Simulation summary

UAc$_{2}$Cs$_{2}$Se$_{6}$ (C2/m, no. 12) / hybrid DFT (HSE06) / computed electronic band gap: 2.53 eV
C$_{30}$H$_{26}$CuN$_{4}$O$_{4}$ (P$\bar{1}$, no. 2) / hybrid DFT (HSE06) / computed electronic band gap: 3.75 eV
Na2S2O8 (P-1) / hybrid DFT (HSE06) / computed electronic band gap: 6.35 eV
C$_{13}$H$_{17}$N$_{3}$O$_{4}$ (P$\bar{1}$, no. 2) / hybrid DFT (HSE06) / computed electronic band gap: 3.24 eV
VS$_{2}$O$_{8}$Cl (C2/m, no. 12) / hybrid DFT (HSE06) / computed electronic band gap: 1.53 eV
IrRh$_{3}$Ca$_{2}$ (P6$_{3}$/mmc, no. 194) / hybrid DFT (HSE06) / computed electronic band gap: 0.00 eV
CeMgN2 (Pnma) / hybrid DFT (HSE06) / computed electronic band gap: 1.49 eV
MoTbB$_{4}$ (Pbam, no. 55) / GW (G₀W₀@HSE06) (remark: 4f levels left out) / computed electronic band gap: 0.43 eV
AgCaSb (P6$_{3}$mc, no. 186) / hybrid DFT (HSE06) / computed electronic band gap: 0.56 eV
Ga$_{5}$Zn$_{3}$Y$_{2}$ (Ibam, no. 72) / DFT (r2SCAN) / computed electronic band gap: 0.00 eV
ZrF4 (P-1) / hybrid DFT (HSE06) / computed electronic band gap: 7.75 eV
MnPaPu2O8 (P-1) / hybrid DFT (HSE06) / computed electronic band gap: 2.72 eV